{"compound": "ordered Ta₀.₅Nb₀.₅VO₃", "space_group": "R3", "system": "vanadium-site W (W(V)) (site 1 of 2), site fraction 1/8", "method": "r2SCAN", "cell parameter a [Å]": 5.061, "c-axis lattice parameter [Å]": 14.98, "mean distance between the dopant and its 6 nearest neighbours [Å]": 2.135, "volumetric strain based on volume per atom [%]": -0.130}
{"compound": "tetragonal WO₃", "space_group": "P4/nmm", "system": "W-site Er (ErW), 25% Er substitution", "method": "PBEsol", "cell parameter a [Å]": 5.462, "c-axis lattice parameter [Å]": 4.026, "mean distance between the dopant and its 6 nearest neighbours [Å]": 2.102, "volumetric strain based on volume per atom [%]": 8.138}
{"compound": "BaSrNCl", "space_group": "R3m", "system": "K substituting for Sr, 1 in 7", "method": "r2SCAN", "cell parameter a [Å]": 4.012, "c-axis lattice parameter [Å]": 21.96, "mean distance between the dopant and its 3 nearest neighbours [Å]": 3.028, "volumetric strain based on volume per atom [%]": 0.955}
{"compound": "VMoNi12In2", "space_group": "I4/mmm", "method": "r2SCAN", "cell parameter a [Å]": 5.136, "c-axis lattice parameter [Å]": 14.46, "density [g/cc]": 9.409, "mean nearest-neighbour distance [Å]": 2.491, "average nearest-neighbor distance around In (CN = 12) [Å]": 2.624}
{"compound": "MgAgGaSe₃", "space_group": "Cm", "system": "Se-site I (ISe) (next to 1 Ag, 2 Ga and 1 Mg), 5.56% I substitution", "method": "r2SCAN", "cell parameter a [Å]": 13.75, "unit cell dimension b [Å]": 4.240, "c-axis lattice parameter [Å]": 5.955, "mean distance between the dopant and its 4 nearest neighbours [Å]": 2.931, "volumetric strain based on volume per atom [%]": 2.717}
{"compound": "ScSCl", "space_group": "Pmmn", "system": "Sc-site Zr (ZrSc), site fraction 1/8", "method": "r²SCAN+D3(BJ)", "cell parameter a [Å]": 3.668, "unit cell dimension b [Å]": 5.110, "c-axis lattice parameter [Å]": 7.274, "mean distance between the dopant and its 6 nearest neighbours [Å]": 2.544, "volumetric strain based on volume per atom [%]": -0.716}
{"compound": "CaGa₄O₇", "space_group": "C2/c", "system": "O-site Ge (GeO) (site 1 of 4), site fraction 1/14", "method": "HSE06", "cell parameter a [Å]": 14.07, "unit cell dimension b [Å]": 9.568, "c-axis lattice parameter [Å]": 5.517, "mean distance between the dopant and its 2 nearest neighbours [Å]": 2.219, "volumetric strain based on volume per atom [%]": 10.26}
{"compound": "Nb3VGa2C2", "space_group": "P3m1", "system": "Ge substituting for Ga (next to 6 Ga, 3 Nb and 3 V), 1 in 8", "method": "r2SCAN", "cell parameter a [Å]": 3.101, "c-axis lattice parameter [Å]": 13.26, "mean distance between the dopant and its 12 nearest neighbours [Å]": 2.917, "volumetric strain based on volume per atom [%]": -0.087}
{"compound": "ScCuIn", "space_group": "P6̄2m", "method": "r2SCAN", "cell parameter a [Å]": 7.364, "c-axis lattice parameter [Å]": 3.526, "density [g/cc]": 6.717, "mean nearest-neighbour distance [Å]": 2.736, "minimum nearest-neighbour distance [Å]": 2.651}
{"compound": "Pd4AgO8", "space_group": "C2/m", "method": "r2SCAN", "cell parameter a [Å]": 10.65, "unit cell dimension b [Å]": 6.128, "c-axis lattice parameter [Å]": 5.813}
{"compound": "Nb₃Te₅", "space_group": "P1", "method": "r2SCAN", "cell parameter a [Å]": 6.552, "unit cell dimension b [Å]": 8.009, "c-axis lattice parameter [Å]": 8.871}
{"compound": "kesterite Cu₂ZnGeS₄", "space_group": "I4̄", "system": "Cu-site Ni (NiCu) (site 2 of 2), 25% Ni substitution", "method": "HSE06", "cell parameter a [Å]": 5.389, "c-axis lattice parameter [Å]": 10.41, "mean distance between the dopant and its 4 nearest neighbours [Å]": 2.318, "volumetric strain based on volume per atom [%]": -0.189}
{"compound": "ordered Hf₀.₅Zr₀.₂₅Ti₀.₂₅Se₂", "system": "Se-site S (SSe) (site 2 of 4) in a sheet, site fraction 1/16", "method": "r2SCAN", "cell parameter a [Å]": 6.449, "unit cell dimension b [Å]": 7.449, "thickness between the outermost atoms [Å]": 3.151, "mean distance between the dopant and its 3 nearest neighbours [Å]": 2.507, "change in the in-plane area per atom [%]": -0.445}
{"compound": "Sc₄BiAs₂", "space_group": "P2₁/m", "system": "Bi-site Sb (SbBi), site fraction 1/4", "method": "r2SCAN", "cell parameter a [Å]": 3.953, "unit cell dimension b [Å]": 12.88, "c-axis lattice parameter [Å]": 6.627, "mean distance between the dopant and its 6 nearest neighbours [Å]": 3.006, "volumetric strain based on volume per atom [%]": -0.504}
{"compound": "HfMoN₂", "space_group": "P6̄m2", "system": "Hf-site W (WHf), 25% W substitution", "method": "r2SCAN", "cell parameter a [Å]": 3.583, "c-axis lattice parameter [Å]": 4.409, "mean distance between the dopant and its 5 nearest neighbours [Å]": 2.075, "volumetric strain based on volume per atom [%]": -1.892}
{"compound": "Sn8Ge7Si", "space_group": "P1", "system": "Pb substituting for Sn (site 3 of 8), 1 in 16", "method": "r2SCAN", "cell parameter a [Å]": 4.321, "unit cell dimension b [Å]": 7.514, "c-axis lattice parameter [Å]": 14.87, "mean distance between the dopant and its 4 nearest neighbours [Å]": 2.731, "volumetric strain based on volume per atom [%]": 0.644}